With PET-OMat-S (machine-learned potential), we obtain for orthorhombic Ga4AlP4As (Imm2, No. 44) ((001)-plane biaxial strain: +1.6%) a volume of 21.8 Å³/atom.
Measurements on SiC (3C, F-43m) at ambient pressure find a smallest direct gap of 6.0 eV (298 K). With MS2, we obtain for trigonal silicon carbide (P3m1, No. 156) (at p = 3 GPa) a computed smallest direct gap of 3.188 eV.
Calculations on rhombohedral Sn3PtS8 (R-3m, No. 166) with PBE yield a hole mass (harmonic mean over directions) of 1.549 m_e, a shear modulus (Hill average) of 26.49 GPa, a Young's modulus (Hill average) of 65.14 GPa, an elastic constant C11 of 73.71 GPa and an elastic constant C12 of 20.73 GPa.
With PBEsol, we obtain for Li8PbO6 (R-3) a formation energy of -1.77 eV/atom.
With LDA, we obtain for orthorhombic Hf2ZrNbO8 (Pmm2, No. 25) (remark: doubtful) a density of states within about 0.4 eV of the Fermi level of 0.248 states/eV per atom.
Calculations on hexagonal SbNbS4 (P-6m2, No. 187) ((0001)-plane biaxial strain: +2%) with LDA yield a lowest optical phonon at the zone centre (negative if imaginary) of 31.91 cm⁻¹.
With PBEsol, we obtain for BaAl2HfO6 (P4/mmm) a mean electron effective mass of 0.53 m_e.
With SevenNet-0 (machine-learned potential), we obtain for LuYO3 (P3m1) a shear modulus (Hill average) of 35.57 GPa, a Young's modulus (Hill average) of 99.00 GPa, an elastic constant C11 of 249.1 GPa, an elastic constant C12 of 152.4 GPa, an elastic constant C13 of 105.7 GPa and an elastic constant C33 of 182.1 GPa.
Calculations on Fe3Co2Pt (P-3m1) with MACE-MPA-0 (machine-learned potential) yield a lowest optical phonon at the zone centre (negative if imaginary) of 118.7 cm⁻¹.
With PBEsol, we obtain for half-Heusler MnCoSb (remark: doubtful) a density of states within about 0.2 eV of the Fermi level of 0.909 states/eV per atom and a spin polarisation near the Fermi level of 4.55 %.
With PBEsol, we obtain for InScMn2O6 (P-3m1) (spins alternating (0001) planes) a density of 5.407 g/cm³ and a mean distance to the nearest neighbour of 1.962 Å.
With PBEsol, we obtain for orthorhombic Y3GeN3O2 (Fmm2, No. 42) ((001)-plane biaxial strain: +1.5%) (remark: doubtful) a mean electron effective mass of 0.66 m_e.
With r2SCAN, we obtain for tetragonal SrTi2SnO6 (P4/mmm, No. 123) (at p = 3 GPa) a lattice constant a of 3.896 Å, a lattice constant c of 7.799 Å, a density of 5.583 g/cm³, a mean distance to the nearest neighbour of 2.108 Å, a shortest distance from Sn to its first shell of neighbours of 2.755 Å and a longest distance from Sn to its first shell of neighbours of 2.773 Å.
Calculations on MoReSe4 (P-6m2) (on the lattice of MoReS4) with vdW-DF-C09 yield a density of states within about 0.2 eV of the Fermi level of 0.440 states/eV per atom.
With SevenNet-l3i5+D3(BJ) (machine-learned potential), we obtain for Ga4PN3 (P-43m) (at 10 GPa) a lowest optical phonon at the zone centre (negative if imaginary) of 134.6 cm⁻¹.
With PBEsol, we obtain for monoclinic TaNbO5 (P2_1/m, No. 11) (+0.75% shear deformation between [001] and [010]) a mean electron effective mass of 0.56 m_e.